When CdHgGd (P63/mmc) is calculated with DFT (PBE), the formation energy is -0.42 eV per atom.

When FeBeF5 (C2/c) is calculated with r2SCAN+U, the largest atomic moment is 4.11 μB, the magnetisation is 0.00 T and the lead of parallel spins over the best other order is -46 meV per magnetic atom.